Computed values

Crystal  Case  Functional  Remark  ²⁷Al isotropic hyperfine coupling constant [MHz]  ²⁷Al anisotropic hyperfine constant b (A∥ = a + 2b) [MHz]
alpha-alumina  complex of a germanium dopant on an aluminum site and the aluminum vacancy (Ge_{Al}–V_{Al}), charge -1, spin 1/2, about C1 symmetry, nucleus: Al with 6 O at 1.86 to 1.94 Å, 1.89 Å from the atom with the most spin  HSE06 hybrid DFT  the isotropic part lacks core polarization  -19.5  1.11
w-aluminum nitride  arsenic dopant on an aluminum site (As_{Al}), charge -3, spin 1/2, about C1 symmetry, nucleus: Al with 4 N at 1.87 to 1.95 Å and 1 As at 2.52 Å, 2.52 Å from the atom with the most spin  HSE06 hybrid DFT  this charge is never the stable one; the isotropic part lacks core polarization  25.9  8.76